Simulation summary

Calculations on the gas-phase dipolar dissociation e⁻ + Mo(C6H6)(CO) → Mo(CO)⁻ + C6H6⁺ + e⁻ with CCSD(T)//ωB97X-D3(BJ) (remark: not checked against measurements; some of this molecule's thresholds have a large triples correction; a ground state's spin is unsure) yield a thermochemical threshold Eth(0 K) of 11.23 eV.
With B2GP-PLYP-D3(BJ)//ωB97X-D3(BJ), we obtain for the gas-phase ion-pair formation e⁻ + Mg(NMe2)2 → Mg(NMe2)⁻ + NMe2⁺ (rearranged) + e⁻ (remark: not checked against measurements) a thermochemical threshold Eth(0 K) of 7.49 eV.